crystal & space group & system & theory & remark & result \\
\hline
YHOSe & P21/m & (100) surface, 5.1 Å film & DFT-r2SCAN & - & ionization potential 5.64 eV \\
As2Se3 & P-3m1 & - & DFT (LDA) & doubtful: the gap is so narrow that the bands may be inverted & hole mass (harmonic mean over directions) 0.280 m_e \\
CaAu$_{2}$GaAl & I$\bar{4}$m2, no. 119 & (1 0 0) surface, film thickness 4.1 Å & DFT-HSE06 & - & computed band gap 0.00 eV \\
CaPtPdGa$_{2}$ & I$\bar{4}$m2, no. 119 & V$_{\mathrm{Ca}}^{0}$ defect, 25 atoms per supercell, pure elements as reference & PET-OMat-S (machine-learned potential) & - & formation energy 2.75 eV \\
MnFeNiGa & F$\bar{4}$3m, no. 216 & - & PBEsol+DMFT & - & computed band gap 0.00 eV \\
InCrS$_{3}$ & Cmc2$_{1}$, no. 36 & two-dimensional (2D) nanosheet, 1-layer & DFT (LDA) & - & ionization potential 6.17 eV \\
Fe2Co4Pd3Pt3 & Cm & - & DFT-r2SCAN & doubtful: it includes the strain energy of another functional's geometry & energy of mixing from FeCo2Pd3 and FeCo2Pt3 in the P3m1 structure -9.105 meV/atom \\
SrTa2O6 & - & (010) film, about 8 Å thick (on the ordered crystal's own axes) & sX-LDA & - & computed smallest direct gap 4.955 eV \\
Si2C & P2/m & (010) surface, 7.7 Å film & SCAN+rVV10 & - & density of states within about 0.2 eV of the Fermi level 0.265 states/eV per atom \\
K$_{2}$NaInP$_{2}$ & C2/c, no. 15 & P$_{\mathrm{i}}^{0}$ defect, 24-atom simulation cell & DFT-PBEsol & - & largest shift of a host atom 1.087 Å \\
H$_{2}$Al$_{2}$TeSeO$_{10}$ & C2, no. 5 & - & DFT-HSE06 & - & computed band gap 4.28 eV \\
Ba4CuZn & P4/mmm & (110) surface, 11.3 Å film & mBEEF & doubtful: it includes the strain energy of another functional's geometry & surface energy 0.34 J/m2 \\